Calculated properties

With r2SCAN ΔSCF on HSE06 geometries, we obtain for a Si atom (bonded to 1 H at 1.46 Å and 3 O at 1.63 to 1.65 Å; bonded to the added H; 1.9 Å into the amorphous SiO2 from the interface) at a regular Si-Si bond with added H (charge -1; 0.5 Å into the Si from the interface) in a stack of Si(001) with an overlayer of SiO2 (model 3) (remark: atoms' shifts narrowly missed their lab check; one small model of the interface; the passivant doesn't stay bonded at the defect; the named bond stays whole, and another breaks; the frozen core made Si's shifts 12% too large in test molecules) a Si 2p binding energy shift with respect to the same atom without the defect of -0.50 eV.